| crystal | case | theory | remark | ΔE, separated reactants → separated products [eV] |
|---|---|---|---|---|
| OH-terminated amorphous TiO2 (4.1 OH nm⁻²) | reaction O-H* + MoO2Cl2 → O-MoO2Cl* + HCl at a full inhibitor layer of butanethiol (bound by BuSH + OH* → C4H9S* + H2O; 2.7 per nm²), simulation cell cross-section 1.46 nm² | r2SCAN+rVV10 | not checked against measurements; one patch of a glass that a learned potential made; other bonds change too; the separated products may be too high | -0.41 |